With WC, we obtain for Zn$_{Al}$ in BaAlGe [P$\bar{6}$m2, no. 187] (under +2.25% of biaxial strain in the (0001) plane (on the ordered crystal's own axes), 1 in 8) a density of electronic states g(E) within roughly 0.4 eV on either side of the Fermi level of 0.534 states/eV per atom.
Calculations on ZrP$_{2}$ [Pnma, no. 62] with revPBE yield a density of electronic states g(E) within roughly 0.4 eV on either side of the Fermi level of 0.182 states/eV per atom.
With DFT-PBEsol, we obtain for neutral N$_{i}$ in fcc Pt (27-atom cell) a density of electronic states g(E) within roughly 0.4 eV on either side of the Fermi level of 1.236 states/eV per atom.
Calculations on F$_{O}$ (site 2 of 2) in Ru$_{2}$O$_{3}$ [C2/c, no. 15] (4.17% F) with DFT-PBE yield a density of electronic states g(E) within roughly 0.4 eV on either side of the Fermi level of 0.525 states/eV per atom.